DFT-PBEsol run on Al8P7As (Cm), on the lattice of Ga8P7As (remark: doubtful) finished: electron effective mass m* = 0.20 m₀